Computed values

DFT (r2SCAN) gives tetragonal AgBSe2(110) in No. 122 (Se-terminated, with AgB beneath) an out-of-plane displacement of outer selenium atoms (positive away from the slab centre) of 0.36 Å.
r2SCAN+rVV10 predicts that the (111) surface of Pb3SnTe4 in P4/mmm (ending in half a plane of SnTe over PbTe) has an out-of-plane displacement of outer tellurium atoms (positive away from the slab centre) of -0.16 Å and an out-of-plane displacement of outer tin atoms (positive away from the slab centre) of -0.35 Å.
DFT (r2SCAN) gives Heusler Co2HfAl(111) (terminated by half a layer of Hf, with Co beneath) an out-of-plane displacement of outer hafnium atoms (positive away from the slab centre) of -0.10 Å.
DFT (r2SCAN) gives C15 GdFe2(100) (terminated by half a layer of Fe, with Gd beneath) an out-of-plane displacement of outer iron atoms (positive away from the slab centre) of -0.24 Å.
DFT (r2SCAN) predicts that orthorhombic CaLaTi2O6(010) in No. 31 (terminated by 2 O, with Ca beneath) has an out-of-plane displacement of outer oxygen atoms (positive away from the slab centre) of -0.26 Å.
r2SCAN+rVV10 gives triclinic NbS2F2(2-12) in No. 2 (terminated by 2 F (out of SF2), with S (out of Nb2S2), SF2, Nb2S (out of Nb2S2), S (out of SF2) and SF2 beneath) an out-of-plane displacement of outer fluorine atoms (positive away from the slab centre) of -0.90 Å.
DFT (r2SCAN) gives hexagonal magnesium cyanamide(10-10) in No. 194 (CN2-terminated, with 2 Mg beneath) an out-of-plane displacement of outer carbon atoms (positive away from the slab centre) of -0.03 Å and an out-of-plane displacement of outer nitrogen atoms (positive away from the slab centre) of -0.06 Å.
DFT (r2SCAN) gives tetragonal lanthanum copper oxysulfide(101) in No. 129 (S-terminated, with CuO beneath) an out-of-plane displacement of outer sulfur atoms (positive away from the slab centre) of -0.16 Å.
r2SCAN+rVV10 gives NaCl-type yttrium antimonide(110) (terminated by half a layer of YSb, with YSb beneath) an out-of-plane displacement of outer yttrium atoms (positive away from the slab centre) of -0.28 Å and an out-of-plane displacement of outer antimony atoms (positive away from the slab centre) of 0.07 Å.
DFT (r2SCAN) gives monoclinic CuMg2V2O8(101) in No. 14 (terminated by O (out of CuO2), with MgO, half a layer of O, V, O, CuO (out of CuO2), O, V, MgO and 2 O beneath) an out-of-plane displacement of outer oxygen atoms (positive away from the slab centre) of -0.15 Å.
DFT (r2SCAN) predicts that orthorhombic CsTl(010) in No. 70 (CsTl-terminated, with Cs4Tl4 beneath) has an out-of-plane displacement of outer cesium atoms (positive away from the slab centre) of 0.12 Å and an out-of-plane displacement of outer thallium atoms (positive away from the slab centre) of 0.10 Å.
r2SCAN+rVV10 predicts that L-antimony(III) oxyfluoride(001) in No. 62 (Sb-terminated, with O beneath) has an out-of-plane displacement of outer antimony atoms (positive away from the slab centre) of -0.11 Å.
DFT (r2SCAN) gives hexagonal Y5In3(10-11) in No. 193 (Y-terminated, with In beneath) an out-of-plane displacement of outer yttrium atoms (positive away from the slab centre) of -0.52 Å.
DFT (r2SCAN) predicts that monoclinic Sr2RhF8(110) in No. 12 (F-terminated, with Sr beneath) has an out-of-plane displacement of outer fluorine atoms (positive away from the slab centre) of 0.07 Å.
DFT (r2SCAN) predicts that hexagonal Nb2PtGa3(10-11) in No. 194 (terminated by half a layer of Pt, with 2 Ga beneath) has an out-of-plane displacement of outer platinum atoms (positive away from the slab centre) of -0.41 Å.
DFT (r2SCAN) predicts that the (01-12) surface of eta-Ti3N2 in R-3m (ending in Ti over N, Ti and N) has an out-of-plane displacement of outer titanium atoms (positive away from the slab centre) of -0.19 Å.